First-principles data

ThCu$_{2}$Ge$_{2}$ (space group I4/mmm) by DFT (PBEsol) → formation energy per atom -0.53 eV/atom
GaAlAs2 (space group Cm) by DFT (PBEsol) → formation energy per atom -0.36 eV/atom
Hf2Zr4CN5 (space group C2/m) by DFT-LDA (remark: doubtful: it includes the strain energy of another functional's geometry) → formation energy per atom -2.00 eV/atom
GeSiO4 (space group Pmn21) by DFT (PBEsol) (remark: doubtful: it includes the strain energy of another functional's geometry) → formation energy per atom -2.25 eV/atom
α-BeCl$_{2}$ (space group Ibam) by DFT-LDA (remark: doubtful: it includes the strain energy of another functional's geometry) → formation energy per atom -1.61 eV/atom [lab value: formation enthalpy -490.8 kJ/mol (orthorhombic, 298 K)]
IrRh2Co9 (space group P-62m) by PET-OMat-S (machine-learned potential) → formation energy per atom 0.04 eV/atom
Sc3GaB5Al3N12 (space group P31m) by DFT (r2SCAN) → formation energy per atom -0.97 eV/atom
InGa$_{2}$P$_{3}$ (space group Imm2) by DFT (PBE) (remark: doubtful: it includes the strain energy of another functional's geometry) → formation energy per atom -0.34 eV/atom
B2 TiZn (space group Pm$\bar{3}$m) by WC (remark: doubtful: it includes the strain energy of another functional's geometry) → formation energy per atom -0.21 eV/atom
YSc5N6 (space group C2/m) by DFT-LDA → formation energy per atom -2.26 eV/atom
PtPdNi2Si4 (space group Pm) by DFT (PBEsol) → formation energy per atom -0.63 eV/atom
rock-salt NaF by SevenNet-l3i5 (machine-learned potential) → formation energy per atom -2.76 eV/atom [lab value: formation enthalpy -136 kcal/mol (from solid metal and gaseous halogen)]
ordered Sc$_{0.5}$In$_{0.5}$N (space group P4/mmm) by DFT (PBE) (remark: doubtful: it includes the strain energy of another functional's geometry) → formation energy per atom -0.73 eV/atom
InAl2GaO6 (space group Cm) by DFT (PBE) (remark: doubtful: it includes the strain energy of another functional's geometry) → formation energy per atom -2.27 eV/atom
TaMoN (space group P4/nmm) by WC (remark: doubtful: it includes the strain energy of another functional's geometry) → formation energy per atom -0.90 eV/atom
TiGeSi (space group Fdd2) by DFT (PBE) (remark: doubtful: it includes the strain energy of another functional's geometry) → formation energy per atom -0.45 eV/atom
HfZrGe2O8 (space group Cm) by DFT (PBE) (remark: doubtful: it includes the strain energy of another functional's geometry) → formation energy per atom -2.49 eV/atom
TiO$_{2}$(B) (space group C2/m) by DFT-LDA (remark: doubtful: it includes the strain energy of another functional's geometry) → formation energy per atom -3.37 eV/atom [lab value: TiO2 (rutile, P42/mnm): formation enthalpy -944 kJ/mol (298 K)]
ZnI$_{2}$O$_{6}$ (space group P3), isolated sheet, layer count 1 by SevenNet-l3i5+D3(BJ) (machine-learned potential) → formation energy per atom -0.58 eV/atom
Cs$_{4}$Hg$_{2}$TeS$_{3}$ (space group Pm) by PET-MAD-S 1.6 (machine-learned potential) → formation energy per atom -1.02 eV/atom
CdScInSe$_{4}$ (space group P222) by MACE-MPA-0 (machine-learned potential) → formation energy per atom -0.88 eV/atom
Mo4TeSeS6, two-dimensional crystal by RPBE (remark: doubtful: it includes the strain energy of another functional's geometry) → formation energy per atom -0.71 eV/atom
In3Ga2P3As2 (space group Cm) by DFT (PBE) → formation energy per atom -0.28 eV/atom
SnSiO4 (space group C2221) by DFT (r2SCAN) → formation energy per atom -2.24 eV/atom